Simulation summary

Calculations on an In atom (bonded to 6 O; 3.86 Å from the defect) at interstitial H (charge -1; as H on metal; nearest metals Ga at 1.5 Å, Ga at 2.2 Å, Ga at 2.8 Å, Ga at 3.1 Å and Ga at 3.7 Å) in amorphous In-Ga mixed oxide with a molar In-to-Ga ratio of 1:2 with HSE06 on r2SCAN geometries (remark: such values missed their lab check, which had only other elements; a learned potential made the glass; usually not the lowest form at this charge; includes a lasting rearrangement of the glass) yield a quadrupole coupling constant C_Q of ¹¹⁵In of 67 MHz. With RPBE on rescaled r2SCAN geometries, we obtain for an unsupported nanowire of diameter 1.58 nm with its axis along [100], made of PtAl intermetallic (P2_13) (66 atoms per repeat, as Al33Pt33) a Fermi-level DOS per atom of 0.289 states/(eV atom). Calculations on C at an interstitial site in beta-trisilicon tetranitride (P6_3/m) (charge 0, Cs symmetry, atom: the defect's C, with 1 N and 3 Si as neighbours) with DFT (r2SCAN) yield a largest eigenvalue of the on-site force-constant matrix (all other atoms held fixed) of 32.4 eV/Å², a second-largest eigenvalue of the single-atom Hessian (all other atoms frozen) of 27.4 eV/Å² and a minimum principal value of the onsite force-constant tensor Φ_ii (all other atoms clamped) of 27.4 eV/Å². With rev-vdW-DF2, we obtain for the elementary step HCHO* + * → HCO* + H* on W(110) (remark: this method missed its lab check) a reaction barrier measured from the adsorbed reactant of 0.33 eV and an E_TS relative to the gas-phase reactant of -2.14 eV. Calculations on a periodic stack of TiO2 and GeO2 (001) layers sharing one rutile lattice (3 and 1 cation planes in turn, stress-free, space group Amm2, the ideal rutile cell's axes a ≤ b) with DFT-PBEsol (remark: not checked against measurements; undoped rutile TiO2 comes out much too soft) yield a mean polar displacement Δ_Ti along a of 0.078 Å, an average polar displacement of Ti along b of 0.078 Å and an average polar displacement of Ti along c of 0.000 Å. With ωB97M-V/C-PCM//B3LYP-D4, we obtain for Ge–H bond scission by OH⁻(aq) in the GeH(GeH3)(OH)-H cluster model of germanium (3 further explicit waters, etchant at 1 mol/L, associative path) (remark: this method missed its lab check) a G(reactant complex) − G(separated reactants) at 25 °C of 9.7 kJ/mol, a Gibbs free energy difference ΔG at 25 °C of transition state 1 (Ge-O formation accompanied by H transfer) with respect to the sum of the isolated reactants of 34.0 kJ/mol, a ΔG of the first intermediate (adduct) vs. separated reactants at 25 °C of 22.6 kJ/mol, a ΔG of TS2 vs. separated reactants (Ge–H cleavage, 25 °C) of 100.4 kJ/mol, a free energy of intermediate 2, with the bond cleaved and a new group on the centre, relative to the isolated reactants at 25 °C of 84.9 kJ/mol and a free energy of the third activated complex (H transfer) relative to the sum of the individual reactant free energies at 25 °C of 91.7 kJ/mol. With r2SCAN+rVV10, we obtain for the reconstructed fluorinated monoclinic ZrO2(-111) surface bearing F, after replacement of 1.5 O atoms per nm² with 2 F each (1.33 nm² cell) (remark: a rebuilt layer, which a real surface needn't reach) a mean Bader charge of added F bonded to 2 Zr of -0.75 e and a mean length of the F-Zr bonds formed by added F with Zr coordination number 2 of 2.106 Å. With hybrid DFT (HSE06), we obtain for an Au substitutional on Hf in hafnium zirconate (P-1) (an ordered alloy) (remark: a charge may not be stable) an E_ZPL (hole capture, initial charge -2) of 3.34 eV, a relaxation energy for hole capture in charge state -2 of 1.26 eV, an average phonon energy for hole capture in charge state -2 of 65 meV, a lower bound on the HR factor for hole capture at charge -2 of 19.5, a crossing-point barrier for nonradiative multiphonon hole capture by the center in charge state -2 of 0.85 eV and a peak emission energy E_em for hole capture at charge -2 (if radiative) of 2.07 eV. Calculations on an O monovacancy in hexagonal lanthanum(III) oxide (P-3m1) (charge -2, spin 1, on the O site with 4 La at a mean 2.39 Å, about C3v symmetry, nucleus: La with 6 O at 2.37 to 2.85 Å, 3.75 Å from the atom with the most spin, mean of 3 alike) with DD-PBE0 on HSE06 geometries yield a spin-up minus spin-down electron count in the atom's Voronoi cell of 0.175 electrons. With DD-PBE0, we obtain for one F atom replacing one O atom in amorphous In-Zn oxide (In:Zn atomic ratio 1:3) (at an O site originally bonded to Zn at 1.97 Å, Zn at 1.99 Å, Zn at 2.06 Å, In at 2.22 Å) (remark: a learned potential made the glass; not checked against measurements; one site in one model) an incorporation energy of ½F2 into the O vacancy (initial charge 0, final charge +1, Fermi energy at the CBM, negative if exothermic) of -4.58 eV and an incorporation energy of ½F2 into the O vacancy (initial charge +2, final charge +1, Fermi energy at the CBM, negative if exothermic) of -4.73 eV. With harmonic transition-state theory on r2SCAN+rVV10//rev-vdW-DF2, we obtain for the elementary step AlH2Br* → AlH2* + Br* on the Al-terminated (110) surface of γ-TiAl (remark: the same calculation in rev-vdW-DF2 missed its lab check on barriers; the slab's lower magnetic state isn't used) a log₁₀(k_−1/s⁻¹), reverse step, per site with θ = 1 for each reacting adsorbate, T = 300 °C of 11.6 and a log10 of the reaction probability per gas-surface collision at 300 °C of 0.0. With DFT (r2SCAN), we obtain for Be at an interstitial site in α-aluminium oxide (in the lowest form on its migration path) (remark: not checked against measurements) a minimum principal component of the elastic dipole tensor, charge state +2, Fermi level at the valence band maximum (positive for expansion) of -3.6 eV, a middle eigenvalue of the elastic dipole tensor, charge state +2, E_F at the valence band maximum (positive for lattice expansion) of -3.6 eV and a largest principal value of the elastic dipole tensor in charge state +2 with the Fermi level at the VBM (positive for lattice expansion) of 29.4 eV. With PBE0-D3(BJ)//ωB97X-D3(BJ), we obtain for the gas-phase DEA reaction VBr2 + e⁻ → VBr + Br⁻ (remark: not checked against measurements) a thermochemical reaction threshold ΔE(0 K) of 0.79 eV. With harmonic transition-state theory on rev-vdW-DF2, we obtain for the reaction SiF4* → SiF3* + F* on Ru/Si-terminated CsCl-type RuSi(110) (remark: this method missed its lab check on barriers; DFT didn't follow the whole path) a log₁₀ of the forward rate constant k_f (s⁻¹) at 200 °C of 2.7, a log₁₀ of the forward rate constant k_f (s⁻¹) at 300 °C of 4.3, a log₁₀ of the forward rate constant k_f (s⁻¹) at 400 °C of 5.4, a log₁₀(k_−1/s⁻¹), reverse step, per site with θ = 1 for each reacting adsorbate, T = 300 °C of 2.0 and a log10 of the reaction probability per gas-surface collision at 300 °C of -9.0. With r2SCAN+rVV10, we obtain for a short-circuited SrRuO3/BaTiO3/SrRuO3 (001) capacitor with a tetragonal P4mm film and SrO-terminated electrodes (17 cation planes thick, ending in TiO2, at -1% biaxial strain, cubic perovskite SrRuO3 strained to fit the film, abrupt single-domain model, planes counted from the interface that the polarization points away from) (remark: not checked against measurements) an out-of-plane polar off-centering of cations relative to anions in cation plane 7 of 0.12 Å, an out-of-plane polar off-centering of cations relative to anions in cation plane 8 of 0.10 Å, an out-of-plane polar off-centering of cations relative to anions in cation plane 9 of 0.12 Å, an out-of-plane polar off-centering of cations relative to anions in cation plane 10 of 0.10 Å, an out-of-plane polar off-centering of cations relative to anions in cation plane 11 of 0.12 Å and an out-of-plane polar off-centering of cations relative to anions in cation plane 12 of 0.10 Å. With r2SCAN-D4//ωB97X-D3(BJ), we obtain for the gas-phase DEA reaction FeCl2 + e⁻ → FeCl + Cl⁻ (remark: not checked against measurements; a ground state's spin is unsure) a thermochemical reaction threshold ΔE(0 K) of 1.17 eV. Calculations on adsorbed SiCH3 + adsorbed H → adsorbed CH4 + adsorbed Si over Ni(111) with harmonic transition-state theory on optB88-vdW//rev-vdW-DF2 (remark: the same calculation in rev-vdW-DF2 missed its lab check on barriers) yield a log10(k_f/s⁻¹) at 200 °C, per site at unit coverages of -10.3, a log10(k_f/s⁻¹) at 300 °C, per site at unit coverages of -6.2, a log10(k_f/s⁻¹) at 400 °C, per site at unit coverages of -3.3 and a log₁₀(k_−1/s⁻¹), reverse step, per site with θ = 1 for each reacting adsorbate, T = 300 °C of -2.2. With DD-PBE0 on HSE06 geometries, we obtain for the C-C pair (C_Si–C_Si) in low quartz (silicon(IV) oxide) (charge +1, spin 1/2, about C1 symmetry, nucleus: C with 3 O at 1.27 to 1.28 Å, part of the defect, 3.99 Å from the atom with the most spin) an isotropic ¹³C hyperfine coupling constant of 0.00 MHz, a ¹³C anisotropic hyperfine parameter b (A∥ = a + 2b) of 0.30 MHz and a spin-up minus spin-down electron count in the atom's Voronoi cell of 0.000 electrons. With r2SCAN+rVV10, we obtain for initially bare monoclinic HfO2(-111), after adsorbing 6.9 HCl per nm² (1.31 nm² cell) (remark: a rebuilt layer, which a real surface needn't reach) a number of back bonds broken in the simulation cell of 6. With r2SCAN+rVV10//rev-vdW-DF2, we obtain for the reaction CH3C(CH)NC(CH3)(O)NC(CH2)CH2* → CH3C(CH)NC(CH3)O* + CH2C(CH2)N* on Cu(111) (remark: not checked against measurements) a reaction energy E_rxn, non-interacting separate adsorbates of -0.37 eV. With ωB97M-V//ωB97X-D3(BJ), we obtain for the gas-phase dissociation MgH(NMe2)⁺ → Mg(NMe2) + H⁺ (remark: not checked against measurements) a fragmentation energy at 0 K of 9.27 eV. Calculations on Si lattice sites left vacant at random in iridium monosilicide (Pnma) (3.0 per 100 lattice sites, or 6% of the Si sites) with DFT-PBEsol (remark: part may come from the host's own distortion; a cell changed shape, which a film might not allow) yield a root-mean-square displacement of atoms from their ideal lattice positions of 0.12 Å and a largest principal strain against the perfect crystal at equal volume (in any cell, uncertain by up to 2 points) of 6.7 %. Calculations on Si–O scission (cluster: Si(CH3)(OH)2-OSi(OH)3, model for: low-k SiCOH, etchant: aq. HF with H3O⁺) (3 further explicit waters, etchant at 1 mol/L, its parts already together, associative path) with r2SCAN-D4/SMD//B3LYP-D4 (remark: this method missed its lab check) yield a G(TS4) − G(separated reactants) for Si-O cleavage at 25 °C of 44.6 kJ/mol and a Gibbs free energy of the product complex relative to the separated reactants at 25 °C of 6.2 kJ/mol. Calculations on Ir on In's site in zinc-blende InP (F-43m) (net spin 1 μB at charge +1 and 2 μB at charge 0) with DFT (r2SCAN) (remark: the spin is unsure; such values missed their lab check) yield an emission bandwidth at 0 K for electron capture by a center of charge +1 of 0.12 eV and a spectral width of the emission at T = 0 K (h⁺ capture, initial q = 0) of 0.12 eV. Calculations on an isolated neutral O–Cu atom pair (lowest electronic state found, spin-unrestricted) with scalar-relativistic r2SCAN yield a 2M_S at R = 0.4 Å of 1, a 2M_S at R = 0.45 Å of 1, a 2M_S at R = 0.5 Å of 1, a 2M_S at R = 0.6 Å of 1, a 2M_S at R = 0.7 Å of 1 and a 2M_S at R = 0.8 Å of 1. Calculations on the removal of one oxygen atom from an isolated MnOBr molecule to leave MnBr with B2GP-PLYP-D3(BJ)//ωB97X-D3(BJ) (remark: not checked against measurements) yield a bond cleavage energy at 0 K of 3.76 eV. Calculations on the electron-induced heterolytic cleavage SnF2(NH2) → SnF(NH2)⁺ + F⁻ in the gas phase with r2SCAN-D4//ωB97X-D3(BJ) (remark: not checked against measurements) yield a thermochemical reaction threshold ΔE(0 K) of 8.84 eV. Calculations on the reaction Si3H8* → SiH3SiH2* + SiH3* on Sc/Si-terminated ScSi(010) (axes c < a < b) with r2SCAN+rVV10//rev-vdW-DF2 (remark: not checked against measurements) yield a reaction energy E_rxn, non-interacting separate adsorbates of -0.57 eV. Calculations on an isolated pair of neutral P and Ta atoms (lowest electronic state found, relative to the separate atoms) with scalar-relativistic r2SCAN (remark: not checked against measurements; lacks spin-orbit coupling, which matters here) yield an interaction energy at a separation of 1.5 Å of 10.22 eV, an interaction energy at a separation of 1.6 Å of 4.324 eV, an interaction energy at a separation of 1.8 Å of -2.013 eV and an interaction energy at a separation of 2 Å of -4.204 eV. Calculations on the reaction SiH2Cl2(g) → SiH2Cl* + Cl* (dissociative adsorption) at two neighbouring top atoms (bare Si and bare Si) on otherwise H-terminated 4H-SiC(0001) (0.98 nm² cell) with r2SCAN+rVV10 (remark: its electronic state is in doubt) yield a ΔE_ZPE of the intrinsic activation barrier (adsorbed state → TS) of -0.03 eV, a ZPE(TS) − ZPE(separated reactants) of -0.02 eV, a change in zero-point energy on adsorption, before reaction of 0.01 eV and a zero-point vibrational energy (ZPVE) correction to the reaction energy of the product relative to the separated reactants of 0.05 eV. Calculations on the gas-phase dissociation IrH(CO)2⁻ → IrH(CO)⁻ + CO with ωB97M-V//ωB97X-D3(BJ) (remark: not checked against measurements; includes a large, rough spin-orbit shift) yield a fragmentation energy at 0 K of 1.49 eV. Calculations on Pd/Si-terminated Fe2P-type Pd2Si(0001) with a flat, clean surface (cut with its top layer 1.75 Å above the next (Pd/Si) layer, termination variant 2, primitive surface cell) with DFT (r2SCAN) (remark: not checked against measurements) yield an interband reflection fraction for electrons of 0.21.